Calculated properties

## ordered Ba₀.₅Sr₀.₅TiO₃ (I4mm), uniaxial strain ε = +1.5% along [100]
PBEsol results
lattice constant c: 7.881 Å
density: 5.615 g/cm³
mean distance to the nearest neighbour: 2.093 Å
shortest distance from O to its first shell of neighbours: 1.880 Å
longest distance from O to its first shell of neighbours: 2.061 Å
mean transverse strain: -0.436 %

## epsilon-elemental iron, uniaxial strain ε = -1.5% along [112̄0]
PBE results
remark: doubtful
lattice constant c: 3.896 Å
density: 9.200 g/cm³
mean distance to the nearest neighbour: 2.404 Å
shortest distance from Fe to its first shell of neighbours: 2.404 Å
longest distance from Fe to its first shell of neighbours: 2.456 Å
mean transverse strain: 0.336 %
measured: unstrained Fe (α bcc, Im-3m): density = 7.9 g/cm³